First-principles data

| formula | symmetry | system | method | remark | change in the rigid work of separation per O atom (from the pure crystal's) [eV] | peak traction (in rigid separation, estimated at r2SCAN's peak opening) [GPa] | relative change in the peak traction (from the pure crystal's, estimated at r2SCAN's peak opening) [%] |
|---|---|---|---|---|---|---|---|
| CoSi<sub>2</sub> (cobalt disilicide) | Fm-3m | cleavage along a (111) plane decorated with O interstitials, fluorite-type structure, 2.05 O per nm² or 1 per 4 primitive cells of the plane, neutral cell, cut between atomic planes 1.53 Å apart, with Si outermost on both sides | PBEsol on rescaled r2SCAN geometries | not checked against measurements | 0.06 | 29.3 | 0.6 |